Simulation summary

Nb3Mo2Cu (P4/mmm) by PET-OMat-S (machine-learned potential) (remark: without LO-TO splitting) → highest phonon wavenumber at q = 0 (without LO–TO splitting) 238 cm^-1
CrTi3C2N2 (P3m1) by GGA-PBEsol (remark: without LO-TO splitting) → highest phonon wavenumber at q = 0 (without LO–TO splitting) 716 cm^-1